DFT-PBE gives a P substitutional on Se in a sheet of hafnium(IV) selenide (dopant: P, 12.5%) a mean density of states in a window of roughly ±0.4 eV centred on E$_F$ of 0.261 states/eV per atom. revPBE gives a Ga substitutional on Ge in GeSi$_2$C$_2$Sn (No. 119) (1 of 5 replaced) a mean density of states in a window of roughly ±0.4 eV centred on E$_F$ of 0.200 states/eV per atom. DFT-PBE predicts that a neutral Ta-on-Nb antisite in Zr2TaNbN4 (P-6m2) (32-atom cell) has a mean density of states in a window of roughly ±0.4 eV centred on E$_F$ of 0.379 states/eV per atom. MS2 predicts that OsFeSb$_3$As (No. 6) has a mean density of states in a window of roughly ±0.4 eV centred on E$_F$ of 0.200 states/eV per atom.